First-principles data

When wurtzite AlN co-doped with Mg (4.17% of cation sites) and Ta (2.08% of cation sites) (0 GPa, one Al₄₅Mg₂TaN₄₈ quasirandom supercell, spatially uniform +P to −P switching through P6_3/mmc) is calculated with r²SCAN (remark: not checked against measurements), the polarisation switching barrier is 202.2 meV per formula unit, the energy of the switched state referenced to the as-built state, dopants staying on the same sites is 1.1 meV per formula unit and the spontaneous polarisation along c, taken as half the switched charge is 132.3 μC/cm2.
We ran PBEsol on Ru replacing Al at the coincidence heterointerface of RuAl(110) and the Si-terminated (111) face of 3C-SiC (one antisite atom per 1.64 nm², 13:20 coincidence of surface cells, 16.1° rotation, SiC strained by 0.8% and -1.3%) (remark: the same calculation in r2SCAN missed its lab check; an idealized interface, with no sites tried inside the SiC; includes a transfer of charge that parted faces wouldn't have) and found that its Rice–Wang cohesion change ΔW_sep per antisite atom on the SiC fracture surface (negative means embrittling, positive means strengthening) is 2.47 eV.
When the gas-phase reaction Zr(NHiPr)(NMe2)3 → ZrH(NMe2)3 + HN=CMe2 is calculated with ωB97M-V//PBE0-D3(BJ) (remark: not checked against measurements; the saddle lies below the separated products), the ΔH‡_298K for a single step is 137.5 kJ/mol, the Gibbs free energy of activation at 298 K and 1 bar (one step) is 142 kJ/mol, the Gibbs free energy of activation at 500 K and 1 bar (one step) is 144 kJ/mol and the Gibbs free energy of activation at 700 K and 1 bar (one step) is 146 kJ/mol.
We ran r2SCAN+rVV10 on a substrate-free ZrO₂ film 2 cation layers thick, cut parallel to the (001) plane of the monoclinic P21/c crystal (with 2 adsorbed H₂O per face in a 27 Å² surface unit cell) (remark: not checked against measurements) and found that its energy with respect to the bulk monoclinic (P21/c) phase and isolated H₂O at 0 K is -52.6 meV per cation.
When a surface Al atom (bonded to 3 O, and to Cl of the adsorbate; 0.4 Å above the adsorbate-free surface's top heavy atom; one of 3 alike) beside intact adsorbed TiCl4 on bare α-Al2O3(0001) (coverage 0.73 per nm²) is calculated with r2SCAN ΔSCF on r2SCAN+rVV10 geometries (remark: its lab check passed, but had no case like this; partly dissociated, with a bond stretched by over 18%; its calibration, in a metal, may not carry over), the Al 2p3/2 binding energy (referenced to the vacuum level of the adsorbate-free surface, calibrated to one measured line) is 79.06 eV.
When N occupying the oxygen site in a-In₂O₃ (at an O position whose bonds to In were 2.17, 2.18, 2.29 and 2.37 Å long before the defect was created) is calculated with HSE06 (remark: a learned potential made the glass; not checked against measurements, and a related check on crystals missed; a single hole may be bound too weakly; one site in one model), the effective Hubbard correlation energy U of the defect is -0.11 eV.
When an In atom (neighbours O at 2.06, 2.22, 2.26, 2.33, 2.52 and 2.55 Å; nearest metal Zn at 2.77 Å; 2.78 Å from the defect) with the most spin in its sphere at an O vacancy (charge +1; the missing O was bonded to 2 In and 2 Zn; nearest metals Zn at 1.7 Å, In at 2.3 Å, In at 2.8 Å, Zn at 3.1 Å and Ga at 3.1 Å) in amorphous 1:1:2 indium-gallium-zinc oxide is calculated with LAK on r2SCAN geometries (remark: a learned potential made the glass; it may ionize in a larger cell; this form is never the stable one in HSE06), the atomic s spin population ρs in the PAW sphere is 0.086 electrons, the p-orbital spin population in the atom's PAW sphere is 0.047 electrons and the d-orbital spin population in the atom's PAW sphere is 0.002 electrons.
When a freestanding 1.42-nm-thick (110)-oriented thin film of NiAl in Pm3̄m (number of atomic layers N = 7) is calculated with PBEsol on rescaled r2SCAN geometries (remark: not checked against measurements), the energy per atom relative to the bulk crystal at 0 K is 0.188 eV atom⁻¹ and the (E − E_bulk)/A at 0 K (A the nominal surface area) is 1.82 J/m2.